{"formula": "gaseous HfCl(NH2)⁺", "case": "doublet, cation of: amidochlorohafnium", "xc": "ωB97X-D3(BJ)", "net atomic charge of hafnium in the Hirshfeld scheme [e]": 1.04, "net atomic charge of chlorine in the Hirshfeld scheme [e]": -0.05, "total Hirshfeld charge of the coordinated NH2 group [e]": 0.00, "Hirshfeld Nα − Nβ for the Hf atom": 0.97, "Hirshfeld Nα − Nβ for the Cl atom": 0.02, "Hirshfeld spin population on the NH2 ligand": 0.01}
{"formula": "gaseous HfF(OH)2⁻", "case": "singlet, anion of: fluorodihydroxohafnium", "xc": "ωB97X-D3(BJ)", "net atomic charge of hafnium in the Hirshfeld scheme [e]": 0.06, "net atomic charge of fluorine in the Hirshfeld scheme [e]": -0.35, "Hirshfeld charge on each OH ligand [e]": -0.35}
{"formula": "gaseous HfI3⁻", "case": "singlet, anion of: hafnium triiodide", "xc": "ωB97X-D3(BJ)", "remark": "a ground state's spin is unsure", "net atomic charge of hafnium in the Hirshfeld scheme [e]": -0.03, "minimum Hirshfeld charge on a single I atom [e]": -0.33, "maximum Hirshfeld partial charge among the I atoms [e]": -0.31}
{"formula": "gaseous HfI3", "case": "name: hafnium triiodide", "xc": "ωB97X-D3(BJ)", "net atomic charge of hafnium in the Hirshfeld scheme [e]": 0.37, "Hirshfeld atomic charge of each I [e]": -0.12, "Hirshfeld Nα − Nβ for the Hf atom": 0.94, "Hirshfeld spin population per I atom": 0.02}
{"formula": "gaseous HfF4(py)⁺", "case": "doublet, in loosely held pieces, cation of: tetrafluoro(pyridine)hafnium", "xc": "ωB97X-D3(BJ)", "net atomic charge of hafnium in the Hirshfeld scheme [e]": 1.09, "minimum Hirshfeld charge on a single F atom [e]": -0.26, "maximum Hirshfeld partial charge among the F atoms [e]": -0.25, "Hirshfeld Nα − Nβ for the Hf atom": 0.01, "Hirshfeld spin population per F atom": 0.00}
{"formula": "gaseous HfF4(NHMe2)", "case": "name: (dimethylamine)tetrafluorohafnium", "xc": "ωB97X-D3(BJ)", "net atomic charge of hafnium in the Hirshfeld scheme [e]": 0.88, "Hirshfeld atomic charge of each F [e]": -0.29, "Hirshfeld charge on the dimethylamine ligand [e]": 0.28}
{"formula": "gaseous Hf(NEt2)⁺", "case": "singlet, cation of: (diethylamido)hafnium", "xc": "ωB97X-D3(BJ)", "net atomic charge of hafnium in the Hirshfeld scheme [e]": 0.80, "net charge on the diethylamido moiety from Hirshfeld population analysis [e]": 0.20}
{"formula": "gaseous Hf(NEtMe)3⁺", "case": "singlet, rearranged, cation of: tris(ethylmethylamido)hafnium", "xc": "ωB97X-D3(BJ)", "net atomic charge of hafnium in the Hirshfeld scheme [e]": 0.75}
{"formula": "gaseous HfCl4(AsH3)⁺", "case": "doublet, cation of: (arsine)tetrachlorohafnium", "xc": "ωB97X-D3(BJ)", "net atomic charge of hafnium in the Hirshfeld scheme [e]": 0.67, "minimum Hirshfeld charge on a single Cl atom [e]": -0.09, "maximum Hirshfeld partial charge among the Cl atoms [e]": -0.08, "Hirshfeld charge on the arsine ligand [e]": 0.66, "Hirshfeld Nα − Nβ for the Hf atom": 0.02, "lowest integrated spin density on a single Cl atom (Hirshfeld partitioning)": 0.00}
{"formula": "gaseous HfH2Cl", "case": "name: chlorodihydridohafnium", "xc": "ωB97X-D3(BJ)", "net atomic charge of hafnium in the Hirshfeld scheme [e]": 0.60, "Hirshfeld atomic charge of each H [e]": -0.20, "net atomic charge of chlorine in the Hirshfeld scheme [e]": -0.21, "Hirshfeld Nα − Nβ for the Hf atom": 0.96, "Hirshfeld spin population per H atom": 0.01, "Hirshfeld Nα − Nβ for the Cl atom": 0.02}
{"formula": "gaseous HfCp2Cl⁺", "case": "singlet, cation of: chlorobis(cyclopentadienyl)hafnium", "xc": "ωB97X-D3(BJ)", "net atomic charge of hafnium in the Hirshfeld scheme [e]": 0.71, "Hirshfeld charge per Cp ligand [e]": 0.23, "net atomic charge of chlorine in the Hirshfeld scheme [e]": -0.17}
{"formula": "gaseous HfI⁺", "case": "singlet, cation of: hafnium monoiodide", "xc": "ωB97X-D3(BJ)", "net atomic charge of hafnium in the Hirshfeld scheme [e]": 0.86, "net atomic charge of iodine in the Hirshfeld scheme [e]": 0.14}